Calculated properties

Formula  Space group  Case  Functional  Remark  Change in volume [%]
tetragonal Pb2Cd3SeTe4  I4mm  under 4.5 GPa  r²SCAN  -  -7.655
rhombohedral Ti5Si  R32  under 5 GPa  r²SCAN  -  -3.593
trigonal LaLuAl2O6  P-3m1  under 20 GPa  HSE  -  -9.043
CH7Ga3O  P-1  at 1.5 GPa  rVV10  -  -12.62
trigonal MgMnTeO6  P312  under 2 GPa  GGA-PBEsol  not the ground state  -1.566
1:2 ordered perovskite Ba3MgTa2O9  -  under 3 GPa  HSE  -  -1.964
rhombohedral Mg2SnHg2S5  R3m  under 8 GPa  r²SCAN  -  -8.483
tetragonal BaLaMn2S5  P4/mmm  under 4 GPa  GGA-PBEsol  -  -8.215
Ti3Co13  P-6m2  at 8 GPa  r²SCAN  doubtful  -3.627
tetragonal Ru3ZnSi2  P4/mmm  under 12 GPa  r²SCAN  -  -4.370
trigonal Ca2MnI6  P-31m  under 0.5 GPa  rev-vdW-DF2  -  -3.038
hexagonal Zr6ZnSb2  P-62m  under 3 GPa  r²SCAN  -  -2.452
tetragonal Bi2AsSeCl  I-4m2  under 1 GPa  r²SCAN  -  -1.863
rhombohedral Ge3Te4  R-3m  under 2 GPa  r2SCAN+rVV10  -  -4.559
rhombohedral CdS  R3m  under 1.5 GPa  HSE  -  -2.369
tetragonal TiCo4Al3  I4/mmm  under 6 GPa  r²SCAN  -  -2.959
rhombohedral CrBiTe2  R-3m  under 4.5 GPa  GGA-PBEsol  -  -9.048
triclinic C38H40Cl6N6O2S2  P-1  under 0.5 GPa  rVV10  -  -3.441
tetragonal Pt3Ni3GeSi2  I-4m2  under 2 GPa  r²SCAN  -  -1.004
rhombohedral C3H12AlN  R3m  under 3 GPa  HSE06+D3  -  -16.54
rhombohedral NbMoN2  R-3m  under 6 GPa  r²SCAN  -  -1.732
tetragonal Ag2PbSiO4  I-4  under 12 GPa  HSE  -  -10.23
scheelite-type SrMoO4  I41/a  at 16 GPa  HSE  -  -14.88
tetragonal InAl4As4Sb  I-4m2  under 8 GPa  r²SCAN  -  -9.170